| compound | system | functional | remark | result |
|---|---|---|---|---|
| amorphous In-Zn oxide (In:Zn = 1:5) | In atom (neighbours O at 2.09, 2.09, 2.10, 2.19 and 2.51 Å; nearest metal Zn at 3.16 Å; 4.92 Å from the defect) at an O vacancy (charge +1; the missing O was bonded to 2 In and 2 Zn; nearest metals In at 2.0 Å, Zn at 2.1 Å, In at 2.5 Å, Zn at 2.6 Å and Zn at 3.4 Å) | r²SCAN | a learned potential made the glass; it may ionize in a larger cell; this form is never the stable one in HSE06 | l = 0 component of the spin population in the atom's PAW augmentation sphere 0.003 electrons; n_p↑ − n_p↓ within the atomic PAW sphere 0.001 electrons; l = 2 spin population in the atom's PAW augmentation sphere 0.000 electrons |
| amorphous InGaZnO4 | O atom (neighbours Ga at 1.88 Å (which has 5 O), Zn at 1.92 Å (4 O), Zn at 1.95 Å (4 O); 3.46 Å from the defect) at an O vacancy (charge +1; the missing O was bonded to 1 Ga and 2 Zn; nearest metals Zn at 1.8 Å, Zn at 2.6 Å, Ga at 3.5 Å, Zn at 3.6 Å and Zn at 3.6 Å) | HSE06 on r²SCAN geometries | a learned potential made the glass; it may ionize in a larger cell; this form is never the stable one in HSE06 | l = 0 component of the spin population in the atom's PAW augmentation sphere 0.009 electrons; n_p↑ − n_p↓ within the atomic PAW sphere 0.065 electrons |
| amorphous GaZnO_x (Ga/Zn = 5/1) | Ga atom (neighbours O at 1.86, 1.92, 1.92, 2.04 and 2.13 Å; nearest metal Ga at 3.01 Å; 4.83 Å from the defect) at an O vacancy holding two H (charge +1; as H2; the missing O was bonded to 3 Ga; nearest metals Ga at 1.7 Å, Ga at 2.6 Å, Ga at 2.8 Å, Ga at 2.9 Å and Ga at 3.4 Å) | r²SCAN | a learned potential made the glass; this form is never the stable one in HSE06 | l = 0 component of the spin population in the atom's PAW augmentation sphere 0.004 electrons; n_p↑ − n_p↓ within the atomic PAW sphere 0.002 electrons; l = 2 spin population in the atom's PAW augmentation sphere 0.001 electrons |
| amorphous InZnO_x (In/Zn = 2/1) | H atom (neighbours Zn at 1.85 Å (which has 4 O), Zn at 1.89 Å (5 O); nearest O at 2.27 and 2.36 Å) with the most spin in its sphere at interstitial H (charge 0; as H on metal; nearest metals Zn at 1.8 Å, Zn at 1.9 Å, Zn at 2.4 Å, In at 2.6 Å and In at 2.9 Å) | HSE06 on r²SCAN geometries | a learned potential made the glass; the structure isn't a minimum in HSE06; this form is never the stable one in HSE06 | l = 0 component of the spin population in the atom's PAW augmentation sphere 0.239 electrons |
| amorphous multicomponent oxide with In, Ga and Zn cations in a mole ratio of 4:2:3 | Ga atom (neighbours O at 1.81, 1.86 and 1.92 Å; nearest metal In at 2.92 Å; 1.68 Å from the defect) with the most spin in its sphere at an O vacancy (charge +1; the missing O was bonded to 1 In, 1 Ga and 1 Zn; nearest metals Ga at 1.7 Å, Zn at 1.9 Å, In at 2.1 Å, In at 3.2 Å and Ga at 3.3 Å) | HSE06 on r²SCAN geometries | a learned potential made the glass; this form is never the stable one in HSE06 | l = 0 component of the spin population in the atom's PAW augmentation sphere 0.118 electrons; n_p↑ − n_p↓ within the atomic PAW sphere 0.116 electrons; l = 2 spin population in the atom's PAW augmentation sphere 0.005 electrons |
| amorphous multicomponent oxide with In, Ga and Zn cations in a mole ratio of 5:1:6 | In atom (neighbours O at 2.06, 2.09, 2.22, 2.23 and 2.35 Å; nearest metal Zn at 3.26 Å; 2.27 Å from the defect) at an O vacancy (charge +1; the missing O was bonded to 4 In; nearest metals In at 1.7 Å, In at 2.2 Å, In at 2.3 Å, In at 2.4 Å and Zn at 3.7 Å) | LAK on r²SCAN geometries | a learned potential made the glass; it may ionize in a larger cell; this form is never the stable one in HSE06 | l = 0 component of the spin population in the atom's PAW augmentation sphere 0.006 electrons; n_p↑ − n_p↓ within the atomic PAW sphere -0.002 electrons; l = 2 spin population in the atom's PAW augmentation sphere 0.000 electrons |
| amorphous InGaO_x (In/Ga = 1/2) | O atom (neighbours Ga at 1.91 Å (which has 4 O), In at 2.18 Å (5 O), In at 2.27 Å (6 O), In at 2.42 Å (4 O); 3.4 Å from the defect) at an O vacancy (charge +1; the missing O was bonded to 1 In and 2 Ga; nearest metals In at 2.1 Å, Ga at 2.3 Å, Ga at 2.4 Å, In at 3.1 Å and Ga at 3.5 Å) | HSE06 on r²SCAN geometries | a learned potential made the glass; this form is never the stable one in HSE06 | l = 0 component of the spin population in the atom's PAW augmentation sphere 0.008 electrons; n_p↑ − n_p↓ within the atomic PAW sphere 0.052 electrons |
| amorphous multicomponent oxide with In, Ga and Zn cations in a mole ratio of 1:2:1 | In atom (neighbours O at 2.06, 2.12, 2.15, 2.20 and 2.23 Å; nearest metal Ga at 2.99 Å; 4.3 Å from the defect) at an O vacancy (charge +1; the missing O was bonded to 2 In, 1 Ga and 1 Zn; nearest metals Zn at 2.1 Å, In at 2.2 Å, In at 2.3 Å, Ga at 2.5 Å and In at 3.3 Å) | HSE06 on r²SCAN geometries | a learned potential made the glass; this form is never the stable one in HSE06 | l = 0 component of the spin population in the atom's PAW augmentation sphere 0.005 electrons; n_p↑ − n_p↓ within the atomic PAW sphere 0.001 electrons; l = 2 spin population in the atom's PAW augmentation sphere 0.000 electrons |
| amorphous multicomponent oxide with In, Ga and Zn cations in a mole ratio of 1:4:1 | Ga atom (neighbours O at 1.83, 1.88, 1.89 and 1.96 Å; nearest metal Ga at 2.94 Å; 1.82 Å from the defect) at an O vacancy (charge +1; the missing O was bonded to 1 In and 2 Ga; nearest metals Ga at 1.8 Å, Ga at 1.9 Å, In at 2.2 Å, Ga at 3.0 Å and Ga at 3.2 Å) | HSE06 on r²SCAN geometries | a learned potential made the glass; this form is never the stable one in HSE06 | l = 0 component of the spin population in the atom's PAW augmentation sphere 0.017 electrons; n_p↑ − n_p↓ within the atomic PAW sphere 0.022 electrons; l = 2 spin population in the atom's PAW augmentation sphere 0.011 electrons |
| amorphous InZnO_x (In/Zn = 1/2) | Zn atom (neighbours O at 1.91, 1.93 and 2.05 Å; nearest metal Zn at 2.93 Å; 1.86 Å from the defect) at an O vacancy (charge +1; the missing O was bonded to 1 In and 2 Zn; nearest metals Zn at 1.9 Å, Zn at 1.9 Å, In at 2.1 Å, Zn at 3.3 Å and Zn at 3.4 Å) | r²SCAN | a learned potential made the glass; this form is never the stable one in HSE06 | l = 0 component of the spin population in the atom's PAW augmentation sphere 0.023 electrons; n_p↑ − n_p↓ within the atomic PAW sphere 0.036 electrons; l = 2 spin population in the atom's PAW augmentation sphere 0.013 electrons |
| amorphous InGaO_x (In/Ga = 1/1) | In atom (neighbours O at 2.07, 2.10, 2.12, 2.22, 2.33 and 2.40 Å; nearest metal Ga at 2.98 Å; 5.49 Å from the defect) at an O vacancy (charge +1; the missing O was bonded to 2 In and 1 Ga; nearest metals In at 2.0 Å, In at 3.0 Å, Ga at 3.1 Å, Ga at 3.2 Å and Ga at 3.3 Å) | r²SCAN | a learned potential made the glass; this form is never the stable one in HSE06 | l = 0 component of the spin population in the atom's PAW augmentation sphere 0.002 electrons; n_p↑ − n_p↓ within the atomic PAW sphere 0.001 electrons; l = 2 spin population in the atom's PAW augmentation sphere 0.001 electrons |
| amorphous In-Ga-Zn oxide (In:Ga:Zn = 3:2:1) | H atom (neighbours Zn at 1.77 Å (which has 5 O), In at 2.19 Å (4 O); nearest O at 2.54 and 2.70 Å) at an O vacancy holding one H (charge 0; as H on metal; the missing O was bonded to 1 In, 2 Ga and 1 Zn; nearest metals In at 1.8 Å, Ga at 2.0 Å, Zn at 2.2 Å, Ga at 2.5 Å and Ga at 3.5 Å) | r²SCAN | a learned potential made the glass; it may ionize in a larger cell; this form is never the stable one in HSE06 | l = 0 component of the spin population in the atom's PAW augmentation sphere 0.077 electrons |
| amorphous GaZnO_x (Ga/Zn = 1/5) | Zn atom (neighbours O at 1.93, 1.95, 1.96 and 2.02 Å; nearest metal Ga at 2.93 Å; 2.79 Å from the defect) at an O vacancy (charge +1; the missing O was bonded to 1 Ga and 2 Zn; nearest metals Ga at 1.8 Å, Zn at 2.0 Å, Zn at 2.7 Å, Zn at 2.8 Å and Zn at 2.8 Å) | HSE06 on r²SCAN geometries | a learned potential made the glass; this form is never the stable one in HSE06 | l = 0 component of the spin population in the atom's PAW augmentation sphere -0.002 electrons; n_p↑ − n_p↓ within the atomic PAW sphere -0.002 electrons; l = 2 spin population in the atom's PAW augmentation sphere 0.002 electrons |
| amorphous InZnO_x (In/Zn = 1/3) | O atom (neighbours Zn at 2.10 Å (which has 5 O), In at 2.14 Å (5 O), In at 2.17 Å (5 O), In at 2.19 Å (5 O); 3.12 Å from the defect) at an O vacancy (charge +1; the missing O was bonded to 2 In and 2 Zn; nearest metals In at 2.0 Å, Zn at 2.4 Å, In at 2.5 Å, Zn at 2.7 Å and Zn at 2.8 Å) | HSE06 on r²SCAN geometries | a learned potential made the glass; it may ionize in a larger cell; this form is never the stable one in HSE06 | l = 0 component of the spin population in the atom's PAW augmentation sphere 0.005 electrons; n_p↑ − n_p↓ within the atomic PAW sphere 0.045 electrons |
| amorphous multicomponent oxide with In, Ga and Zn cations in a mole ratio of 2:1:1 | O atom (neighbours Ga at 1.98 Å (which has 4 O), Zn at 2.02 Å (3 O), In at 2.17 Å (5 O), In at 2.25 Å (6 O); 2.52 Å from the defect) at an O vacancy (charge +1; the missing O was bonded to 2 In and 2 Zn; nearest metals Zn at 1.9 Å, Zn at 2.0 Å, In at 2.4 Å, In at 2.5 Å and Ga at 3.3 Å) | LAK on r²SCAN geometries | a learned potential made the glass; it may ionize in a larger cell; this form is never the stable one in HSE06 | l = 0 component of the spin population in the atom's PAW augmentation sphere 0.009 electrons; n_p↑ − n_p↓ within the atomic PAW sphere 0.036 electrons |
| amorphous Ga-Zn oxide (Ga:Zn = 2:1) | O atom (neighbours Ga at 1.84 Å (which has 4 O), Ga at 1.84 Å (3 O), Zn at 2.24 Å (6 O); 3.64 Å from the defect) at an O vacancy (charge +1; the missing O was bonded to 2 Ga and 1 Zn; nearest metals Zn at 1.9 Å, Ga at 2.1 Å, Ga at 2.3 Å, Ga at 3.5 Å and Zn at 3.8 Å) | LAK on r²SCAN geometries | a learned potential made the glass; this form is never the stable one in HSE06 | l = 0 component of the spin population in the atom's PAW augmentation sphere 0.003 electrons; n_p↑ − n_p↓ within the atomic PAW sphere 0.059 electrons |
| amorphous Ga-Zn oxide (Ga:Zn = 1:1) | O atom (neighbours Ga at 1.84 Å (which has 4 O), Ga at 1.84 Å (4 O), Zn at 2.03 Å (4 O); 2.49 Å from the defect) at interstitial H (charge 0; as H on metal; nearest metals Zn at 1.7 Å, Zn at 1.8 Å, Ga at 3.2 Å, Ga at 3.3 Å and Ga at 3.3 Å) | HSE06 on r²SCAN geometries | a learned potential made the glass; the structure isn't a minimum in HSE06; this form is never the stable one in HSE06 | l = 0 component of the spin population in the atom's PAW augmentation sphere 0.004 electrons; n_p↑ − n_p↓ within the atomic PAW sphere 0.062 electrons |
| amorphous Ga₂O₃ | Ga atom (neighbours O at 1.86, 1.91, 1.91 and 1.92 Å; nearest metal Ga at 2.82 Å; 1.78 Å from the defect) at an O vacancy holding one H (charge 0; as H on metal; the missing O was bonded to 3 Ga; nearest metals Ga at 1.4 Å, Ga at 1.8 Å, Ga at 2.6 Å, Ga at 3.4 Å and Ga at 3.5 Å) | r²SCAN | a learned potential made the glass; this form is never the stable one in HSE06 | l = 0 component of the spin population in the atom's PAW augmentation sphere 0.018 electrons; n_p↑ − n_p↓ within the atomic PAW sphere 0.033 electrons; l = 2 spin population in the atom's PAW augmentation sphere 0.020 electrons |
| amorphous In-Ga-Zn oxide (In:Ga:Zn = 4:1:1) | In atom (neighbours O at 2.04, 2.07, 2.10, 2.12 and 2.23 Å; nearest metal In at 3.19 Å; 2.45 Å from the defect) at an O vacancy (charge +1; the missing O was bonded to 3 In and 1 Zn; nearest metals In at 2.0 Å, In at 2.3 Å, Zn at 2.4 Å, In at 2.4 Å and Zn at 3.2 Å) | LAK on r²SCAN geometries | a learned potential made the glass; it may ionize in a larger cell; this form is never the stable one in HSE06 | l = 0 component of the spin population in the atom's PAW augmentation sphere 0.002 electrons; n_p↑ − n_p↓ within the atomic PAW sphere -0.002 electrons; l = 2 spin population in the atom's PAW augmentation sphere 0.000 electrons |
| amorphous In-Ga-Zn oxide (In:Ga:Zn = 1:3:2) | O atom (neighbours Ga at 1.84 Å (which has 4 O), Ga at 1.88 Å (3 O), Ga at 2.18 Å (5 O); 2.96 Å from the defect) at an O vacancy (charge +1; the missing O was bonded to 3 Ga; nearest metals Ga at 1.7 Å, Ga at 1.9 Å, Ga at 2.2 Å, Ga at 3.4 Å and Ga at 3.5 Å) | HSE06 on r²SCAN geometries | a learned potential made the glass; this form is never the stable one in HSE06 | l = 0 component of the spin population in the atom's PAW augmentation sphere 0.006 electrons; n_p↑ − n_p↓ within the atomic PAW sphere 0.089 electrons |
| amorphous InGaO_x (In/Ga = 2/1) | H atom (neighbours In at 2.12 Å (which has 6 O); nearest O at 1.87 and 2.76 Å) with the most spin in its sphere at interstitial H (charge 0; as H on metal; nearest metals In at 2.1 Å, Ga at 2.7 Å, In at 2.8 Å, In at 3.2 Å and Ga at 3.2 Å) | HSE06 on r²SCAN geometries | a learned potential made the glass; the structure isn't a minimum in HSE06; this form is never the stable one in HSE06 | l = 0 component of the spin population in the atom's PAW augmentation sphere 0.259 electrons |
| amorphous In-Ga-Zn oxide (In:Ga:Zn = 1:3:6) | H atom (neighbours Zn at 1.81 Å (which has 5 O), Zn at 1.83 Å (4 O); nearest O at 2.18 and 2.52 Å) with the most spin in its sphere at interstitial H (charge 0; as H on metal; nearest metals Zn at 1.8 Å, Zn at 1.8 Å, Ga at 2.9 Å, Ga at 2.9 Å and Zn at 3.2 Å) | LAK on r²SCAN geometries | a learned potential made the glass; the structure isn't a minimum in HSE06; this form is never the stable one in HSE06 | l = 0 component of the spin population in the atom's PAW augmentation sphere 0.210 electrons |
| amorphous multicomponent oxide with In, Ga and Zn cations in a mole ratio of 3:1:2 | In atom (neighbours O at 2.11, 2.14, 2.15, 2.27 and 2.53 Å; H at 1.87 Å; nearest metal Zn at 2.95 Å; 1.87 Å from the defect) at an O vacancy holding one H (charge 0; as H on metal; the missing O was bonded to 2 In, 1 Ga and 1 Zn; nearest metals Zn at 1.9 Å, Ga at 2.0 Å, In at 2.1 Å, In at 2.2 Å and Ga at 3.7 Å) | HSE06 on r²SCAN geometries | a learned potential made the glass; it may ionize in a larger cell; this form is never the stable one in HSE06 | l = 0 component of the spin population in the atom's PAW augmentation sphere 0.012 electrons; n_p↑ − n_p↓ within the atomic PAW sphere 0.010 electrons; l = 2 spin population in the atom's PAW augmentation sphere 0.003 electrons |
| amorphous multicomponent oxide with In, Ga and Zn cations in a mole ratio of 2:3:1 | O atom (neighbours Ga at 1.85 Å (which has 4 O), Zn at 2.05 Å (5 O), In at 2.24 Å (6 O); 3.04 Å from the defect) at an O vacancy (charge +1; the missing O was bonded to 1 In and 2 Ga; nearest metals Ga at 1.7 Å, In at 2.1 Å, Ga at 2.3 Å, Ga at 3.2 Å and Ga at 3.7 Å) | LAK on r²SCAN geometries | a learned potential made the glass; this form is never the stable one in HSE06 | l = 0 component of the spin population in the atom's PAW augmentation sphere 0.006 electrons; n_p↑ − n_p↓ within the atomic PAW sphere 0.049 electrons |
| amorphous multicomponent oxide with In, Ga and Zn cations in a mole ratio of 2:1:2 | H atom (neighbours Ga at 1.66 Å (which has 3 O), Zn at 1.68 Å (3 O); nearest O at 2.79 and 2.80 Å) at an O vacancy holding one H (charge 0; as H on metal; the missing O was bonded to 1 In, 1 Ga and 1 Zn; nearest metals Ga at 1.8 Å, Zn at 1.9 Å, In at 2.7 Å, Zn at 3.0 Å and Zn at 3.3 Å) | HSE06 on r²SCAN geometries | a learned potential made the glass; it may ionize in a larger cell; this form is never the stable one in HSE06 | l = 0 component of the spin population in the atom's PAW augmentation sphere 0.005 electrons |
| amorphous GaZnO_x (Ga/Zn = 1/2) | O atom (neighbours Ga at 1.86 Å (which has 4 O), Zn at 1.99 Å (3 O), Zn at 2.00 Å (4 O), Zn at 2.03 Å (3 O); 2.91 Å from the defect) at an O vacancy (charge +1; the missing O was bonded to 4 Zn; nearest metals Zn at 1.8 Å, Zn at 2.2 Å, Zn at 2.2 Å, Zn at 2.5 Å and Zn at 3.3 Å) | r²SCAN | a learned potential made the glass; it may ionize in a larger cell; this form is never the stable one in HSE06 | l = 0 component of the spin population in the atom's PAW augmentation sphere 0.014 electrons; n_p↑ − n_p↓ within the atomic PAW sphere 0.035 electrons |
| amorphous InZnO_x (In/Zn = 1/1) | O atom (neighbours In at 2.13 Å (which has 5 O), In at 2.14 Å (6 O), In at 2.18 Å (4 O), Zn at 2.23 Å (4 O); 2.82 Å from the defect) at an O vacancy (charge +1; the missing O was bonded to 3 In and 1 Zn; nearest metals In at 2.1 Å, In at 2.5 Å, Zn at 2.6 Å, In at 2.9 Å and Zn at 3.4 Å) | LAK on r²SCAN geometries | a learned potential made the glass; it may ionize in a larger cell; this form is never the stable one in HSE06 | l = 0 component of the spin population in the atom's PAW augmentation sphere 0.007 electrons; n_p↑ − n_p↓ within the atomic PAW sphere 0.059 electrons |
| amorphous In-Ga-Zn oxide (In:Ga:Zn = 1:1:2) | O atom (neighbours Ga at 1.85 Å (which has 3 O), Zn at 2.00 Å (4 O), In at 2.26 Å (6 O); 2.75 Å from the defect) at an O vacancy (charge +1; the missing O was bonded to 1 In, 1 Ga and 2 Zn; nearest metals Ga at 1.7 Å, Zn at 2.2 Å, In at 2.4 Å, Zn at 2.9 Å and Ga at 3.2 Å) | r²SCAN | a learned potential made the glass; this form is never the stable one in HSE06 | l = 0 component of the spin population in the atom's PAW augmentation sphere 0.005 electrons; n_p↑ − n_p↓ within the atomic PAW sphere 0.056 electrons |
| amorphous multicomponent oxide with In, Ga and Zn cations in a mole ratio of 1:1:4 | In atom (neighbours O at 2.06, 2.08 and 2.08 Å; nearest metal Zn at 3.07 Å; 1.89 Å from the defect) with the most spin in its sphere at an O vacancy holding one H (charge 0; as H on metal; the missing O was bonded to 2 In and 2 Zn; nearest metals In at 1.9 Å, In at 2.2 Å, Zn at 2.3 Å, Zn at 2.5 Å and In at 3.5 Å) | LAK on r²SCAN geometries | a learned potential made the glass; it may ionize in a larger cell; this form is never the stable one in HSE06 | l = 0 component of the spin population in the atom's PAW augmentation sphere 0.081 electrons; n_p↑ − n_p↓ within the atomic PAW sphere 0.077 electrons; l = 2 spin population in the atom's PAW augmentation sphere 0.008 electrons |
| amorphous InZnO_x (In/Zn = 5/1) | In atom (neighbours O at 2.06, 2.10, 2.11 and 2.12 Å; H at 2.41 Å; nearest metal In at 3.48 Å; 2.41 Å from the defect) at an O vacancy holding two H (charge +1; as two H on metals; the missing O was bonded to 3 In; nearest metals In at 2.1 Å, In at 2.1 Å, In at 2.2 Å, Zn at 3.3 Å and Zn at 3.4 Å) | r²SCAN | a learned potential made the glass; the structure isn't a minimum in HSE06; this form is never the stable one in HSE06 | l = 0 component of the spin population in the atom's PAW augmentation sphere -0.004 electrons; n_p↑ − n_p↓ within the atomic PAW sphere -0.001 electrons; l = 2 spin population in the atom's PAW augmentation sphere 0.005 electrons |